Calculated properties

r²SCAN gives Fe2RhAu [P4/mmm] a formation enthalpy of -0.05 eV atom⁻¹.
r²SCAN+rVV10 gives PdSn4P2 [P2/m] a formation enthalpy of -0.18 eV atom⁻¹.
r²SCAN gives La2Ir2Cu [Immm] a formation enthalpy of -0.62 eV atom⁻¹.
r²SCAN gives Zr4AuC2Bi [P-6m2] a formation enthalpy of -0.75 eV atom⁻¹.
r²SCAN+rVV10 gives Ag2ZnP2S6 [C2/c] a formation enthalpy of -0.39 eV atom⁻¹.
r²SCAN+rVV10 gives Ca3OTe2 [C2/c] a formation enthalpy of -2.32 eV atom⁻¹.
r²SCAN+U predicts that Ba4Cu3TiO9 [Pm-3n] has a formation enthalpy of -2.33 eV atom⁻¹.
r²SCAN+U gives Fe9Ga7O24 [P1] a formation enthalpy of -1.89 eV atom⁻¹.